First-principles data

crystal & symmetry & system & theory & remark & solute–vacancy binding enthalpy at 0 K (positive when the pair is bound) [eV] \\
\hline
niobium carbide & Fm-3m & vacancy-mediated migration of germanium, on the C sublattice, in a pair with one C vacancy & optB86b-vdW on r2SCAN geometries & not checked against measurements & -0.02 \\
nickel disilicide & Fm-3m & vacancy-mediated migration of rhodium, on the Ni sublattice, in a pair with one Ni vacancy & DFT (r2SCAN) & not checked against measurements & 0.01 \\
purple plague & Fm-3m & vacancy-mediated migration of silicon, on the Al sublattice, in a pair with one Al vacancy & PBEsol on r2SCAN geometries & not checked against measurements & 0.21 \\
copper dialuminide & I4/mcm & vacancy-mediated migration of niobium, on the Al sublattice, in a pair with one Al vacancy & RPBE on r2SCAN geometries & not checked against measurements & 0.81 \\